Task: estimate the HSE result for V_O + H near the interface of a-SiO<sub>2</sub> on a-InGaZnO<sub>4</sub> (model 2) (in the amorphous InGaZnO<sub>4</sub>, 6.4 Å away from interface 2) (remark: one site in one model; includes a wider rearrangement of the stack; a lower structure may be missing; the passivant doesn't stay bonded at the defect; not checked against measurements).
Answer: binding energy of H relative to interstitial H at 5.0 Å into the amorphous InGaZnO<sub>4</sub>, positive for bound, E<sub>F</sub> at the a-InGaZnO<sub>4</sub> VBM 0.22 eV, hydrogen binding energy with respect to interstitial H 5.0 Å into amorphous InGaZnO<sub>4</sub> (positive = bound), Fermi level in the middle of the amorphous InGaZnO<sub>4</sub> band gap 0.22 eV and E<sub>b</sub>(H) referenced to H interstitial 5.0 Å inside a-InGaZnO<sub>4</sub>, bound > 0, E<sub>F</sub> = E<sub>C</sub> of a-InGaZnO<sub>4</sub> 0.22 eV